We ran r2SCAN+rVV10 on the reaction TiCl4 → TiCl3* + Cl* (dissociative adsorption) on bare Re(0001) facet (surface supercell of 1.05 nm²) (remark: not checked against measurements; other bonds change too) and found that its E_rxn (product vs. separated reactants) is -3.00 eV.
We ran HSE06 ΔSCF on r2SCAN+rVV10 geometries on a surface As atom (bonded to Ga and In, and to O of the adsorbate; 1.1 Å above the adsorbate-free surface's top heavy atom) beside intact adsorbed O2 on clean (110) surface of In0.5Ga0.5As (adsorbed at an areal density of 0.69/nm²) (remark: its lab check passed, but had no case like this; the alloy is an ordered stand-in; its calibration, in a metal, may not carry over; a bond of the surface opens) and found that its As 3d5/2 BE (vs. E_vac of the adsorbate-free surface, one-point calibration to experiment) is 46.31 eV.
When Cr_Ti in anatase titania (I4_1/amd) (overall spin moment 1 μB when the defect charge is +1, 2 μB when it is 0) is calculated with HSE06 + one-dimensional multiphonon theory (remark: other routes probably dominate; such values missed their lab check badly, and real capture can be far faster), the direct multiphonon-emission cross section for conduction-band electron capture at room temperature, q = +1 is 1.8e-18 cm², the direct multiphonon-emission cross section for conduction-band electron capture at 150 K, q = +1 is 1.3e-18 cm², the direct multiphonon-emission cross section for conduction-band electron capture at 450 K, q = +1 is 3.6e-18 cm², the electron capture coefficient C_n at room temperature by direct multiphonon capture, initial charge state +1 is 2.3e-11 cm³/s and the local Arrhenius activation energy of the electron-capture cross-section σ_n at about 300 K, trap charge +1 before capture is 0.03 eV.
When Ga_In–Ga_In in bixbyite indium sesquioxide (+1 charge state, spin-1/2, at In sites with 6 and 6 O neighbors at average distances of 2.18 and 2.19 Å respectively, near-C1 symmetry) is calculated with HSE06, the integrated spin density summed over all Ga sites is -0.01 electrons, the integrated spin density summed over all In sites is -0.02 electrons and the integrated spin density summed over all O sites is 1.03 electrons.
We ran HSE06 on W_In in rhombohedral indium gallium zinc oxide (ZnInGaO4) (R3m) (ordered approximant, q = +2 defect with 1 unpaired e⁻) (remark: its small supercell probably lowers the symmetry) and found that its minimum tungsten–oxygen separation r_min is 1.92 Å, its k_stretch(W–O) for the nearest O is 10.3 eV/Å², its distance between W and its 2nd closest neighboring O atom is 1.94 Å, its W–O stretching force constant for the 2nd nearest O atom is 7.9 eV/Å², its distance from W to each of its 3rd to 4th closest O neighbors is 2.02 Å and its W–O stretching force constant for the 3rd to 4th nearest O atoms is 6.5 eV/Å².
When Mg_Si–Cl_C in 4H-silicon carbide (P6_3mc) (4H polytype, charge +1, on the C site with 4 Si at 1.89 Å and the Si site with 4 C at 1.89 to 1.90 Å, atom: C with 3 Si at 1.81 to 1.83 Å and 1 Mg at 2.01 Å, 2.0 Å from the defect) is calculated with HSE06 ΔSCF on r2SCAN geometries (remark: such values missed their lab check), the carbon 1s core-electron binding energy minus its value at the same site in the defect-free lattice is -0.93 eV and the ΔE_B(C 1s) relative to the perfect-crystal C site average is -0.90 eV.
When Pb on Ga's site in zinc-blende GaP (F-43m) is calculated with HSE06 (remark: this method missed its lab check), the maximum stable charge state is 1 e and the minimum stable charge q_min is -1 e.
We ran rev-vdW-DF2//r2SCAN+rVV10 on the reaction 1/2 S2(g) → S(surface) on S-covered Nb(110) at a coverage of 1.1 S atoms/nm², starting from the clean surface (cell area 0.92 nm²) (remark: r2SCAN+rVV10 missed its lab check) and found that its mean reaction energy between zero coverage and this coverage is -4.15 eV.
We ran PBE0-D3(BJ)//ωB97X-D3(BJ) on hfac⁻ formation by DEA to gaseous CuF(1,1,1,5,5,5-hexafluoropentane-2,4-dionato), with CuF as the neutral co-fragment (hfac: hexafluoroacetylacetonato) (remark: not checked against measurements) and found that its reaction threshold energy from thermochemistry at 0 K is -0.59 eV.
When Y on Al's site next to a vacancy of N in wurtzite AlN (P63mc) (charge +2, spin 1/2, about Cs symmetry, nucleus: Al with 4 N at 1.88 to 1.94 Å, 2.95 Å from the atom with the most spin, mean of 2 alike) is calculated with PBEsol on HSE06 geometries, the e²qQ/h of ²⁷Al is 3.82 MHz and the spin density integrated over the atom's Voronoi cell is 0.004 electrons.
We ran r2SCAN+rVV10 on the short-circuited Rh/o-Hf0.5Zr0.5O2/Rh heterostructure (polar Pca2_1 phase, all layers (111)-oriented) (6 cation planes thick, ordered alloy, fcc Rh strained to fit the film, abrupt single-domain model, polarization counted from cubic fluorite, with 1 O removed for each outermost cation at its top interface, polarized away from the top interface) (remark: not checked against measurements) and found that its zero-field OOP polarization of the mid-film geometry (ref. cubic fluorite) is 37.2 μC/cm2, its displacement field D in the middle of the film is 38.7 μC/cm2, its out-of-plane strain at the film centre with respect to bulk constrained to the same in-plane lattice is -0.1 % and its average out-of-plane polar off-centering of cations relative to anions in the bulk is 0.17 Å.
When a surface Rh atom (bonded to 9 Rh, and to Al of the adsorbate; level with the adsorbate-free surface's top heavy atom; one of 3 alike) beside the adsorbed product of the step AlMe2* → AlMe* + Me* (earlier: AlMe3 monomer dissociates at its bond to Me) on bare (111)-oriented rhodium surface (adsorbed at an areal density of 1.01/nm²) is calculated with RPBE ΔSCF on r2SCAN+rVV10 geometries (remark: its lab check passed, but had no case like this; the product may have lower forms), the Rh 3d5/2 binding energy (referenced to the Fermi level, calibrated to one measured line) is 306.85 eV and the Rh 3d5/2 binding energy shift relative to the substrate peak is -0.37 eV.